Computed values

When monoclinic Sn3O4 in P21/c, #14 (+2% uniaxial strain along [001], other dimensions held) is calculated with HSE12s, the theoretical smallest valence-to-conduction band gap at the same k-point is 2.623 eV.
We ran hybrid DFT (HSE06) on tetragonal Sr3La2O6 in I4/mmm, #139 and found that its theoretical smallest valence-to-conduction band gap at the same k-point is 3.247 eV.
When ZrSn2S4Se2 in P3m1 (-3% uniaxial strain along [11-20]) is calculated with DD-RSH-CAM, the theoretical smallest valence-to-conduction band gap at the same k-point is 1.839 eV.
When monoclinic Al3BNP3 in Cm, #8 is calculated with hybrid DFT (HSE06), the theoretical smallest valence-to-conduction band gap at the same k-point is 0.907 eV.
We ran B1WC on orthorhombic SrMgZn2F8 in Cmmm, #65 (+1.6% biaxial strain in the (001) plane) and found that its theoretical smallest valence-to-conduction band gap at the same k-point is 6.743 eV.
When trigonal Ba2ZnH6 in P-3m1, #164 is calculated with DFT (r2SCAN), the theoretical smallest valence-to-conduction band gap at the same k-point is 2.107 eV.
When Sc6WO12 in R-3 is calculated with hybrid DFT (HSE06), the theoretical smallest valence-to-conduction band gap at the same k-point is 4.925 eV.
We ran r2SCAN+rVV10 on orthorhombic GeClF in Pnma, #62 and found that its theoretical smallest valence-to-conduction band gap at the same k-point is 3.216 eV.
When B5P2AsBi2 in C2 (at 10 GPa) is calculated with LC-ωPBE, the theoretical smallest valence-to-conduction band gap at the same k-point is 6.332 eV.
When SrSnV2O8 in P-3m1 (-4.5% biaxial strain in the (11-20) plane) is calculated with DFT (PBEsol), the theoretical smallest valence-to-conduction band gap at the same k-point is 3.368 eV.
We ran DD-r2SCANH on tetragonal Fr2MgH4 in I4/mmm, #139 and found that its theoretical smallest valence-to-conduction band gap at the same k-point is 5.132 eV.
When rhombohedral GaOF in R3m, #160 (at 6 GPa) is calculated with HSE12+SOC, the theoretical smallest valence-to-conduction band gap at the same k-point is 6.222 eV.
When monoclinic Sr2TaNbF14 in Pm, #6 (+0.75% biaxial strain in the (001) plane) is calculated with hybrid DFT (HSE06), the theoretical smallest valence-to-conduction band gap at the same k-point is 6.988 eV.
When monoclinic AlSiTe3 in C2/m, #12 (+1.5% biaxial strain in the (001) plane, other dimensions held) is calculated with GLLB-SC, the theoretical smallest valence-to-conduction band gap at the same k-point is 2.252 eV.
When rhombohedral In3Ga4P6As in R3m, #160 (+3% biaxial strain in the (0001) plane) is calculated with hybrid DFT (HSE06), the theoretical smallest valence-to-conduction band gap at the same k-point is 1.137 eV, the E_strain is 20.22 meV atom⁻¹ and the mean in-plane stress σ∥ (positive = tensile) is 4.476 GPa.
When cubic TiRuTe in F-43m, #216 (on the lattice of TiFeTe) is calculated with B3LYP, the theoretical smallest valence-to-conduction band gap at the same k-point is 2.954 eV.